DFT results

[rev-vdW-DF2 with HSE06 band edges] cubic BAs, Si(As) center, Δμ_i = 0 for all elements, relative to the elemental phases (remark: not checked against measurements): E_form (E_F at midgap) = 0.08 eV, thermodynamically stable charge state at E_F = E_VBM + E_g/2 = -1 e
[rev-vdW-DF2 with HSE06 band edges] monoclinic As2Se3 in P2_1/c, Ti(i) center, Δμ_i = 0 for all elements, relative to the elemental phases (remark: a lower state may be missing; not checked against measurements): E_form (E_F at midgap) = -0.96 eV, thermodynamically stable charge state at E_F = E_VBM + E_g/2 = 0.00 e
[r2SCAN with HSE06 band edges] Ge, Cl(Ge) center, Δμ_i = 0 for all elements, relative to the elemental phases (remark: an unsure finite-size correction; not checked against measurements): E_form (E_F at midgap) = 2.21 eV, thermodynamically stable charge state at E_F = E_VBM + E_g/2 = 0.00 e
[HSE06 hybrid DFT] ZnO, Pt(Zn) center, Δμ_i = 0 for all elements, relative to the elemental phases (remark: a hybrid suits this metal reservoir poorly; not checked against measurements): E_form (E_F at midgap) = 4.74 eV, thermodynamically stable charge state at E_F = E_VBM + E_g/2 = 1 e, formation energy E_f of the defect with charge +2 for a Fermi level at the top of the valence band = 2.73 eV, formation energy E_f of the defect with charge +1 for a Fermi level at the top of the valence band = 3.46 eV, formation energy E_f of the defect with charge 0 for a Fermi level at the top of the valence band = 5.39 eV, formation energy E_f of the defect with charge -1 for a Fermi level at the top of the valence band = 7.77 eV
[r2SCAN+rVV10 with HSE06 band edges] alpha-SnO in P4/nmm, Re on Sn's site, with the pure elements as reservoirs (remark: an unsure finite-size correction; not checked against measurements): E_form (E_F at midgap) = 3.68 eV, thermodynamically stable charge state at E_F = E_VBM + E_g/2 = 0.00 e
[r2SCAN with HSE06 band edges] GaAl7N8 in Cm, Bi(Ga) center, ordered compound, μ_i set to the pure elements (remark: not checked against measurements): E_form (E_F at midgap) = 5.83 eV, thermodynamically stable charge state at E_F = E_VBM + E_g/2 = 1 e
[rev-vdW-DF2 with HSE06 band edges] ZnTe, Si(Zn) center, Δμ_i = 0 for all elements, relative to the elemental phases (remark: not checked against measurements): E_form (E_F at midgap) = 2.36 eV, thermodynamically stable charge state at E_F = E_VBM + E_g/2 = 0.00 e
[r2SCAN with HSE06 band edges] bixbyite In2O3 in Ia-3, interstitial F, with the pure elements as reservoirs (remark: a lower state may be missing; not checked against measurements): E_form (E_F at midgap) = -0.64 eV, thermodynamically stable charge state at E_F = E_VBM + E_g/2 = -1 e
[rev-vdW-DF2 with HSE06 band edges] h-BN in P6_3/mmc, Au(B) center, Δμ_i = 0 for all elements, relative to the elemental phases (remark: not converged with the cell's size; not checked against measurements): E_form (E_F at midgap) = 9.95 eV, thermodynamically stable charge state at E_F = E_VBM + E_g/2 = 0.00 e
[r2SCAN with HSE06 band edges] zircon (ZrSiO4), Ga(Zr) center, Δμ_i = 0 for all elements, relative to the elemental phases (remark: not checked against measurements): E_form (E_F at midgap) = 7.09 eV, thermodynamically stable charge state at E_F = E_VBM + E_g/2 = -1 e
[rev-vdW-DF2 with HSE06 band edges] Si, Pd(Si) center, Δμ_i = 0 for all elements, relative to the elemental phases (remark: not checked against measurements): E_form (E_F at midgap) = 1.10 eV, thermodynamically stable charge state at E_F = E_VBM + E_g/2 = 0.00 e
[rev-vdW-DF2 with HSE06 band edges] MgO in Fm-3m, interstitial Pd, with the pure elements as reservoirs (remark: a lower state may be missing; not checked against measurements): E_form (E_F at midgap) = 9.72 eV, thermodynamically stable charge state at E_F = E_VBM + E_g/2 = 0.00 e